First-principles data

Task: estimate the r²SCAN result for the 193Ir Mössbauer spectrum of LiIr<sub>3</sub> (Imm2).
Answer: average isomer shift relative to Ir metal 0.72 mm/s

Q: What does r²SCAN give for the 193Ir Mössbauer spectrum of Sc<sub>2</sub>FeIr<sub>5</sub>B<sub>2</sub> (P4/mbm)?
A: The average isomer shift relative to Ir metal is 0.12 mm/s.

Task: estimate the r²SCAN result for the 193Ir Mössbauer spectrum of Ba<sub>5</sub>AlIr<sub>2</sub>O<sub>11</sub> (Pnma).
Answer: average isomer shift relative to Ir metal -0.42 mm/s

Task: estimate the r²SCAN result for the 193Ir Mössbauer spectrum of Ba<sub>2</sub>Ir<sub>4</sub>In<sub>13</sub> (Cmc2<sub>1</sub>).
Answer: average isomer shift relative to Ir metal -0.74 mm/s